DFT results

DFT-HSE06 predicts that a slab cut parallel to the (101) plane of Nb5Ga3 (approx. thickness 11 Å, W instead of the outermost Nb) has a density of states within about 0.2 eV of the Fermi energy of 0.568 states/eV per atom.

SOGGA gives ZrAuGe2 (P4/nmm) a density of states within about 0.2 eV of the Fermi energy of 0.417 states/eV per atom.

r2SCAN+SOC gives TaMo2 (110) (P4/mmm) (film 4.5 angstroms in thickness) a density of states within about 0.2 eV of the Fermi energy of 1.124 states/eV per atom.

DFT-HSE06 gives CaRu2As2 (100) (I4/mmm) (film 6.2 angstroms in thickness) a density of states within about 0.2 eV of the Fermi energy of 0.325 states/eV per atom.

DFT-r2SCAN predicts that NiAl6 (10-11) (R-3) (film 13.8 angstroms in thickness) has a density of states within about 0.2 eV of the Fermi energy of 0.362 states/eV per atom.

WC predicts that the (010) surface of HfTa2C2 (Immm) (4.3 Å film) has a density of states within about 0.2 eV of the Fermi energy of 0.624 states/eV per atom.

r2SCAN+SOC gives Hf3Pt2PdZnIn2 (010) (Amm2) (film 12.9 angstroms in thickness) a density of states within about 0.2 eV of the Fermi energy of 0.582 states/eV per atom.

DFT-HSE06 gives LaRhNiSnAs (P4/nmm) a density of states within about 0.2 eV of the Fermi energy of 0.412 states/eV per atom.

r2SCAN+SOC gives CaPt2GeSi (P4/nmm) a density of states within about 0.2 eV of the Fermi energy of 0.427 states/eV per atom.

DFT-PBEsol predicts that Ti3CN2 (100) (P4/nmm) (film 6.0 angstroms in thickness) has a density of states within about 0.2 eV of the Fermi energy of 0.473 states/eV per atom.

rVV10 gives a sheet of YGaI (P-3m1) (1 layer) a density of states within about 0.2 eV of the Fermi energy of 0.193 states/eV per atom.

HSEsol predicts that Sr2PtIn6 (10-10) (P-3m1) (film 17.1 angstroms in thickness) (remark: doubtful) has a density of states within about 0.2 eV of the Fermi energy of 0.448 states/eV per atom.

r2SCAN+SOC gives the (110) surface of Ti2W (I4/mmm) (11.3 Å film) a density of states within about 0.2 eV of the Fermi energy of 1.569 states/eV per atom.

DFT-PBEsol predicts that Ti4AlSiC2 (11-20) (P-6m2) (film 6.1 angstroms in thickness) has a density of states within about 0.2 eV of the Fermi energy of 0.692 states/eV per atom.

DFT-PBEsol predicts that Dy2CuGa (P4/mmm) (remark: not the ground state) has a density of states within about 0.2 eV of the Fermi energy of 4.791 states/eV per atom, an average Fermi velocity of 0.594 10⁵ m/s, a spin polarization ratio near the Fermi energy of -84.89 % and a largest on-site spin moment of 4.682 Bohr magnetons.

DFT (LDA) gives B20 nickel monosilicide a density of states within about 0.2 eV of the Fermi energy of 0.330 states/eV per atom.

HSE12s predicts that the (110) surface of Ni2CuAl (Pmmm) (8.2 Å film) has a density of states within about 0.2 eV of the Fermi energy of 0.263 states/eV per atom.

HSEsol gives Sc6Ga2N (111) (Fm-3m) (film 10.0 angstroms in thickness) a density of states within about 0.2 eV of the Fermi energy of 0.682 states/eV per atom.

DFT-r2SCAN gives MgGa (11-20) (P-6m2) (film 7.9 angstroms in thickness) a density of states within about 0.2 eV of the Fermi energy of 0.372 states/eV per atom.

DFT-r2SCAN predicts that AuCu5 (100) (Cmmm) (film 9.2 angstroms in thickness) (remark: doubtful: the k-mesh, or the interpolation on it, may be too coarse) has a density of states within about 0.2 eV of the Fermi energy of 0.405 states/eV per atom.

HISS predicts that Hf6Fe5Ni (001) (Immm) (film 6.6 angstroms in thickness) has a density of states within about 0.2 eV of the Fermi energy of 0.389 states/eV per atom, a spin polarization ratio near the Fermi energy of 4.61 % and a largest on-site spin moment of 2.641 Bohr magnetons.

DFT-PBEsol gives a slab cut parallel to the (110) plane of YbIr (approx. thickness 12 Å, Ag instead of the outermost Ir) (remark: doubtful) a density of states within about 0.2 eV of the Fermi energy of 0.447 states/eV per atom.

rVV10+SOC predicts that FePt2Zn (P4/mmm) has a density of states within about 0.2 eV of the Fermi energy of 0.490 states/eV per atom, a largest on-site spin moment of 2.875 Bohr magnetons and a max. abs. orbital moment on a single atom of 0.043 Bohr magnetons.

DFT-PBEsol gives V3Mo2Rh (110) (P4/mmm) (film 8.6 angstroms in thickness) a density of states within about 0.2 eV of the Fermi energy of 1.143 states/eV per atom.

HSE12s predicts that a (10-10) film of Sc2Co3Al (about 9 Å thick (on the ordered crystal's own axes), with Ni for the outermost Co) has a density of states within about 0.2 eV of the Fermi energy of 0.431 states/eV per atom, a spin polarization ratio near the Fermi energy of 2.15 % and a largest on-site spin moment of 2.007 Bohr magnetons.

DFT-r2SCAN predicts that BaMnIrAs2 (100) (I-4m2) (film 3.9 angstroms in thickness) (remark: not the ground state) has a density of states within about 0.2 eV of the Fermi energy of 0.365 states/eV per atom and a largest on-site spin moment of 4.055 Bohr magnetons.

r2SCAN+SOC gives HfWSi2C4 (11-20) (P3m1) (film 6.4 angstroms in thickness) a density of states within about 0.2 eV of the Fermi energy of 0.150 states/eV per atom.

r2SCAN+rVV10 gives PdNiAuIn2 (P3m1) a density of states within about 0.2 eV of the Fermi energy of 0.459 states/eV per atom.

DFT-r2SCAN predicts that ScHf3C2S2 (11-20) (P3m1) (film 5.0 angstroms in thickness) has a density of states within about 0.2 eV of the Fermi energy of 0.646 states/eV per atom.

WC predicts that Sc2FeAg (P4/mmm) has a density of states within about 0.2 eV of the Fermi energy of 0.555 states/eV per atom and an average Fermi velocity of 4.335 10⁵ m/s.

DFT-r2SCAN predicts that ZrCuSiP (P4/nmm) has a density of states within about 0.2 eV of the Fermi energy of 0.151 states/eV per atom.

r2SCAN+SOC predicts that Au3Cu (0001) (P6_3/mmc) (film 11.7 angstroms in thickness) (remark: doubtful) has a density of states within about 0.2 eV of the Fermi energy of 0.309 states/eV per atom.